Computed values

* Al2AsSb [P-4m2]: PBEsol harmonic mean of the directional hole effective masses 0.185 mₑ, VRH shear modulus G 33.59 GPa, E$_{Hill}$ 85.29 GPa, elastic stiffness coefficient c$_{11}$ 113.1 GPa, elastic stiffness coefficient c$_{12}$ 25.93 GPa